Calculated properties

| crystal | symmetry | system | functional | remark | result |
|---|---|---|---|---|---|
| SiBr4 adsorbed on Si-terminated ZrSi2(021) (axes c < a < b) | - | - | rev-vdW-DF2 | - | longest Br–Si bond in the adsorbed species 2.23 Å |
| beta-Ga2O3 | C2/m, #12 | technetium substituting for gallium, 4-coordinate Ga site, mean Ga–O bond length 1.84 Å, spin-only moments 1 μB (charge +3) and 2 μB (charge +2), charge +2 in a higher-lying local minimum | DD-r²SCAN | such values missed their lab check | Eem for electron capture at q = +3 (vertical, if radiative) 2.88 eV; vertical photoionization energy for electron emission from charge state +2 5.22 eV |
| gas-phase dissociative ionization e⁻ + Zr(OEt)3 → Zr(OEt)2 + OEt⁺ (rearranged) + 2 e⁻ | - | - | r²SCAN-D4//ωB97X-D3(BJ) | not checked against measurements; a ground state's spin is unsure | thermochemical reaction threshold ΔE(0 K) 11.47 eV |
| Mo(110) with a terrace F coverage of 0.9 nm⁻² | - | etch step *MoOF + *F → MoOF2(g) (the Mo is an adatom, and takes F from the terrace), 1.12 nm^2 surface supercell | r²SCAN+rVV10 | - | zero-point energy correction to the barrier height -0.02 eV |
| gaseous GeCl3(OMe) | - | name: trichloro(methoxy)germane | ωB97X-D3(BJ) | - | maximum Cl-Ge-O angle 111 degrees |
| gas-phase dissociative electron attachment e⁻ + GeEt2 → GeEt⁻ + C2H5 | - | - | PBE0-D3(BJ)//ωB97X-D3(BJ) | not checked against measurements | thermochemical reaction threshold ΔE(0 K) 1.56 eV |
| gaseous ZnEtF | - | name: ethylfluorozinc | r²SCAN-D4//ωB97X-D3(BJ) | this method's mean absolute error is over its lab check's limit | VIE 10.29 eV |
| zinc blende InAs | - | silicon replacing indium (Si_In) | r²SCAN+rVV10 with HSE06 band edges + a hydrogenic model with r²SCAN's band mass | spin-orbit coupling matters here, and is left out; this method missed its lab check | trap level Et − Ev (+/0) 0.42 eV; trap depth Ec − Et (+/0) 0.00 eV |